Formula  Space group  Method  Net moment [μB per atom]
Co2AlSi  Immm  DFT-r2SCAN  0.31